formula; symmetry; system; theory; remark; result; expt.
tetragonal Pb3SnRu2O9; P4/mmm; (110) in-plane biaxial strain of +1%; DFT (PBE); -; net magnetization 0.3 μB/atom; -
ZrSe2; -; two-dimensional (2D) nanosheet, cell parameters taken from SnSe2; DFT (PBE); -; ionization potential 5.9 eV; -
tetragonal Ba2ZrTiO6; P4mm; uniaxially strained by +1% along [100]; rigid-ion Morse (force field); without LO-TO splitting; maximum zone-center phonon frequency (no LO-TO splitting) 869 cm^-1; -
trigonal WMoS2Te2; P3m1; uniaxially strained by +0.8% along [1-100]; rev-vdW-DF2; -; "total energy per atom referenced to zero strain 0.639 meV/atom; σ (uniaxial, tension positive) 1.277 GPa"; -
trigonal CSi3; P3m1; -; r2SCAN meta-GGA; -; DOS within ~0.2 eV of EF 0.122 states/eV per atom; -
orthorhombic Sn2GeSiO8; Imm2; -; SevenNet-l3i5 (machine-learned potential); -; mean atomic volume 11 Å³ per atom; -
monoclinic ScIn2AlN4; C2; -; DFT (PBE); -; E_form -0.5 eV per atom; -
Sn2CdSeTe2; P3m1; on the lattice of Sn2GeSeTe2; DFT (PBEsol); -; "GH 21.06 GPa; Young's modulus (Voigt–Reuss–Hill average) 55.94 GPa; elastic stiffness c11 83.72 GPa; elastic stiffness c12 36.21 GPa; elastic stiffness c13 44.13 GPa; elastic stiffness c33 72.60 GPa"; -
hexagonal Mn2SeTe; P-6m2; -; MACE-MPA-0 (machine-learned potential); -; mean atomic volume 22 Å³ per atom; -
La2CuTiS6; Fm-3m; -; DFT (PBE); -; DOS within ~0.2 eV of EF 0.291 states/eV per atom; -
InS; Fm-3m; -; SevenNet-l3i5 (machine-learned potential); -; "polycrystalline longitudinal sound velocity 3.650 km s⁻¹; transverse acoustic velocity vT in polycrystalline form 1.854 km s⁻¹; Debye temperature derived from elastic moduli 218.9 K"; -
CsCl-type RbF; -; -; DFT (PBE); -; E_form -2.5 eV per atom; RbF (Fm-3m): formation enthalpy = -557.7 kJ/mol (298 K)
rhombohedral BiGaO3; R-3c; -; DFT (PBEsol); -; E_form -1.6 eV per atom; -
orthorhombic LiBiSCl2; Cmcm; -; PBEsol+D3(BJ); -; effective mass of electrons 0.37 m_0; -
monoclinic AgMoP2Se6; C2; -; rev-vdW-DF2; -; avg. NN distance at the Mo site (6 neighbors) 2.625 Å; -
monoclinic Mg2SnGeO4; Cm; uniaxially strained by -3% along [100]; rev-vdW-DF2; doubtful; direction-averaged hole mass mh (harmonic mean) 0.656 m_0; -